crystal & symmetry & system & theory & remark & result \\
\hline
SnSb2Te4 & R-3m & Sb-site Re (ReSb), on 1 of 8 sublattice sites & r2SCAN+rVV10 & - & substitution energy 1.98 eV \\
V4GaSi & P4/mmm & - & PBEsol & - & volume 13.1 Å³ per atom \\
Ca4Ga2Al & R-3m & - & PBEsol & - & density of states within about 0.2 eV of the Fermi level 0.555 states/eV per atom \\
Cs3RbBa4As2Sb2 & I4mm & - & LDA & doubtful: it includes the strain energy of another functional's geometry & formation energy -0.74 eV per atom \\
beta1-K2ThF6 & - & neutral vacant K site (VK), 27 atoms per supercell, pure elements as reference & r2SCAN & - & formation energy 7.40 eV \\
CeC3O6H3 & R3m & neutral vacant O site (VO) (3-fold site), calculated in a cell of 26 atoms & PBEsol & - & density of states within about 0.4 eV of the Fermi level 0.607 states/eV per atom; spin polarisation near the Fermi level 83.04 %; net spin moment of the cell 2 μB; largest spin moment on one atom 0.819 μB \\
LiAg3Cl4 & I-42m & - & rSCAN & - & onset of strong absorption (10 per μm) 4.861 eV; reflectance at 589 nm 9.676 %; refractive index at 589 nm 1.903; extinction coefficient at 589 nm 0.001; refractive index at 193 nm 2.209; extinction coefficient at 193 nm 0.352 \\
TaZn3(10-10) & P6_3/mmc & 11.9 Å thin film & PBEsol & - & work function 4.47 eV \\
CsKZn2As2 & P-3m1 & - & PBEsol & - & elastic Debye temperature 248.9 K \\
Na2LiCoH6(11-20) & P-3m1 & 10.0 Å thin film & HISS & - & computed smallest direct gap 4.618 eV \\
MoGaO3 & C2/c & - & PET-OMat-S (machine-learned potential) & not the ground state & lowest optical phonon at the zone centre (negative if imaginary) 87.43 cm⁻¹ \\
BeZn4Se3Te2 & Imm2 & Zn-site Ga (GaZn) (site 2 of 4), on 1 of 12 sublattice sites & MACE-MPA-0 (machine-learned potential) & - & substitution energy 0.62 eV \\
dizirconium silicide & I4/mcm & Si-site Sb (SbSi), on 1 of 8 sublattice sites & vdW-DF3-opt2 & - & density of states within about 0.4 eV of the Fermi level 0.585 states/eV per atom \\
Ti6AuAs2 & P31m & neutral vacant Ti site (VTi) (6-fold site), calculated in a cell of 27 atoms & r2SCAN & - & density of states within about 0.4 eV of the Fermi level 0.841 states/eV per atom \\
TiRh2 & - & (010) film, about 12 Å thick, with Mn for the outermost Ti & r2SCAN & - & density of states within about 0.2 eV of the Fermi level 1.051 states/eV per atom; spin polarisation near the Fermi level 4.35 %; largest spin moment on one atom 4.058 μB \\
CaTlTeI & R3m & sheet, 1 layer & MACE-MPA-0 (machine-learned potential) & doubtful: it includes the strain energy of another functional's geometry & formation energy -1.19 eV per atom \\
Rh4Co & I4/m & - & PBEsol+SOC & - & density of states within about 0.2 eV of the Fermi level 1.419 states/eV per atom; largest spin moment on one atom 1.649 μB; largest orbital moment on one atom, in size 0.082 μB \\
MoReS3Te & Pm & neutral Li interstitial, 24-atom cell & LDA & - & density of states within about 0.4 eV of the Fermi level 0.419 states/eV per atom \\
Mn2CoAl & F-43m & - & optB88-vdW & doubtful: the moment doesn't fit the electron count, so bands are partly filled on this k-mesh & computed gap between filled and empty levels 0.000 eV \\
AgAuIn2Te8 & P-1 & - & MACE-MPA-0 (machine-learned potential) & doubtful: the cell and its end members may not have kept one structure & energy of mixing from AuInTe4 and AgInTe4 in the C2/m structure 0.943 meV/atom \\
Cd2Zn4S3Se3 & Pm & Se-site Cl (ClSe) (site 2 of 3), on 1 of 6 sublattice sites & LDA & - & computed widest gap near the Fermi level 0.383 eV; computed gap between filled and empty levels 0.000 eV \\
Ga3TeSeS & Cm & - & rVV10 & - & hole mass (harmonic mean over directions) 0.172 m_e; shear modulus (Hill average) 15.98 GPa; Young's modulus (Hill average) 40.50 GPa; Poisson's ratio (Hill average) 0.267 \\
CaSc2In3 & P4/mmm & - & r2SCAN+D3(BJ)-ATM & - & density of states within about 0.2 eV of the Fermi level 0.682 states/eV per atom \\
Ca6SnSiO2 & Fm-3m & - & r2SCAN & - & energy of mixing from Ca3SiO and Ca3SnO in the Imma structure 6.834 meV/atom \\
FeTa2O6 & C2/m & - & MACE-MPA-0 (machine-learned potential) & without LO-TO splitting & highest zone-center phonon frequency 843 cm⁻¹ \\
Mg4NiO5(100) & C2/m & 17.1 Å thin film & HSE06 & - & electron affinity 3.62 eV \\
PdNi3In6(11-20) & P3m1 & 4.4 Å thin film & PBEsol & doubtful & density of states within about 0.2 eV of the Fermi level 0.575 states/eV per atom \\
Ga2Te4S & C2/m & - & HSE06+D3(BJ) & - & computed band gap 0.77 eV \\
CdZnS2 & Pna21 & (100) surface, 10.2 Å film & WC & - & computed smallest direct gap 1.729 eV \\
Sn2Ge3Te5 & Cm & - & vdW-DF-cx & doubtful: it includes the strain energy of another functional's geometry & formation energy -0.19 eV per atom \\
Y6As2PTe3 & P-1 & - & HSE06 & - & density of states within about 0.4 eV of the Fermi level 0.295 states/eV per atom \\
ZrTi3Te8 & R-3m & sheet, 2 monolayers & LDA & doubtful & density of states within about 0.2 eV of the Fermi level 0.326 states/eV per atom \\